Calculated properties

Formula & Space group & System & Functional & Remark & Result \\
\hline
In$_5$Cu & P4/mmm & biaxial ε$_∥$ = -4.5%, (100) plane & vdW-DF3-opt1 & doubtful & elastic strain energy 19.21 meV per atom \\
ordered K$_{0.25}$Rb$_{0.75}$LiTe & I4mm & biaxial ε$_∥$ = -1%, (001) plane & PBEsol & - & elastic strain energy 0.678 meV per atom; mean biaxial stress (tension positive) -0.361 GPa \\
zincblende magnesium selenide & F$\bar{4}$3m & strained +2.25% in shear between [001] and [110] & PET-MAD-S 1.6 (machine-learned potential) & - & elastic strain energy 1.168 meV per atom; shear component of the stress tensor 0.602 GPa \\
InTi$_3$N & Pm$\bar{3}$m & biaxial ε$_∥$ = +2%, (001) plane & SOGGA & - & elastic strain energy 4.157 meV per atom; mean biaxial stress (tension positive) 3.375 GPa \\
Ni$_5$Ru & Amm2 & biaxial ε$_∥$ = +1.2%, (010) plane & MACE-MPA-0 (machine-learned potential) & - & elastic strain energy 3.766 meV per atom; mean biaxial stress (tension positive) 4.342 GPa \\
CoNi5 & P2/m & +1.5% biaxial strain in the (100) plane & SevenNet-l3i5 (machine-learned potential) & - & elastic strain energy 5.730 meV per atom; mean biaxial stress (tension positive) 5.583 GPa \\
Ti2GaC MAX phase & P63/mmc & -3% biaxial strain in the (11-20) plane & SevenNet-0 (machine-learned potential) & - & elastic strain energy 19.50 meV per atom; mean biaxial stress (tension positive) -7.568 GPa \\
YRu & Pm-3m & -0.75% uniaxial strain along [111] & SevenNet-l3i5 (machine-learned potential) & - & elastic strain energy 0.159 meV per atom; longitudinal stress in uniaxial tension (+) or compression (−) -0.339 GPa \\
In$_2$Au & Pnma & biaxial ε$_∥$ = -2%, (001) plane & r²SCAN & doubtful & elastic strain energy 6.310 meV per atom \\
hexagonal SnTi$_3$ & - & biaxial ε$_∥$ = +1%, (0001) plane & r²SCAN & - & elastic strain energy 2.366 meV per atom; mean biaxial stress (tension positive) 2.411 GPa \\
Fe4Pd3Ni & I4/mmm & +0.8% biaxial strain in the (001) plane & EAM (force field) & - & elastic strain energy 0.435 meV per atom; mean biaxial stress (tension positive) 0.618 GPa \\
cassiterite (tin dioxide) & - & strained +1.5% in shear between [110] and [001] & r²SCAN & - & elastic strain energy 0.842 meV per atom; shear component of the stress tensor 1.500 GPa \\
SiN$_2$ & Pa$\bar{3}$ & +2.4% uniaxial deformation along [001], cell otherwise fixed & r²SCAN & - & elastic strain energy 8.995 meV per atom; longitudinal stress in uniaxial tension (+) or compression (−) 16.47 GPa \\
Ni$_3$W & P6$_3$/mmc & biaxial ε$_∥$ = +1.2%, (11$\bar{2}$0) plane & PET-OMat-S (machine-learned potential) & - & elastic strain energy 4.003 meV per atom; mean biaxial stress (tension positive) 4.488 GPa \\
ordered Sn$_{0.5625}$Si$_{0.4375}$ & P3m1 & biaxial ε$_∥$ = -0.75%, (0001) plane & GFN1-xTB (tight binding) & - & elastic strain energy 0.942 meV per atom; mean biaxial stress (tension positive) -0.526 GPa \\
CoV$_3$ & Pm$\bar{3}$n & +3% uniaxial deformation along [110], cell otherwise fixed & HSE03 & - & elastic strain energy 12.65 meV per atom; longitudinal stress in uniaxial tension (+) or compression (−) 10.92 GPa \\
Zn$_5$Hg$_2$S$_5$Se$_2$ & R3m & +1.6% (0001) biaxial strain, out-of-plane dimension fixed & Stillinger-Weber (force field) & - & elastic strain energy 6.275 meV per atom; mean biaxial stress (tension positive) 2.784 GPa \\
ordered Hg$_{0.4}$Zn$_{0.6}$S & R3m & -3% uniaxial deformation along [1$\bar{1}$00], cell otherwise fixed & Stillinger-Weber (force field) & - & elastic strain energy 7.707 meV per atom; longitudinal stress in uniaxial tension (+) or compression (−) -3.565 GPa \\
Pt$_2$RuTiSi$_5$ & P3m1 & +1.5% uniaxial deformation along [0001], cell otherwise fixed & MACE-MPA-0 (machine-learned potential) & - & elastic strain energy 2.825 meV per atom; longitudinal stress in uniaxial tension (+) or compression (−) 3.666 GPa \\
ordered In$_{0.5}$Ga$_{0.25}$Al$_{0.25}$Sb$_{0.5}$As$_{0.5}$ & Cm & +0.8% axial strain in the [001] direction & PET-OMat-S+D3(BJ) (machine-learned potential) & - & elastic strain energy 0.366 meV per atom; longitudinal stress in uniaxial tension (+) or compression (−) 0.530 GPa \\
ordered Cd$_{0.25}$Zn$_{0.75}$O & P$\bar{4}$m2 & biaxial ε$_∥$ = -0.75%, (001) plane & WC & - & elastic strain energy 0.376 meV per atom; mean biaxial stress (tension positive) -0.634 GPa \\
Bi$_4$As$_2$Se$_3$ & P$\bar{3}$m1 & -1.5% axial strain in the [1$\bar{1}$00] direction & rev-vdW-DF2 & - & elastic strain energy 1.452 meV per atom; longitudinal stress in uniaxial tension (+) or compression (−) -1.090 GPa \\
B2 PdMn & - & biaxial ε$_∥$ = +1.2%, (001) plane & WC & not the ground state; doubtful & elastic strain energy -2.476 meV per atom \\
Hg2RbScTe4 & I222 & +0.75% shear strain between [010] and [100] & MACE-MPA-0 (machine-learned potential) & - & elastic strain energy 0.065 meV per atom; shear component of the stress tensor 0.065 GPa \\